DFT results

| formula | case | theory | spin density integrated over the atom's Voronoi cell [electrons] |
|---|---|---|---|
| monoclinic hafnium dioxide | copper-lanthanum pair (Cu_i–La_Hf), charge +1, spin 1/2, about C1 symmetry, nucleus: La with 7 O at 2.23 to 2.46 Å, part of the defect, 3.07 Å from the atom with the most spin | r2SCAN on HSE06 geometries | -0.002 |
| 4H-silicon carbide | scandium-chlorine pair (ScSi–ClC), 4H polytype, charge +1, spin 1/2, on the quasi-cubic site of C and the quasi-cubic site of Si, about Cs symmetry, nucleus: Si with 3 C at 1.83 to 1.84 Å, 1 Cl at 2.53 Å and 2 Si at 2.60 to 2.61 Å, with the most spin | r2SCAN on HSE06 geometries | 0.358 |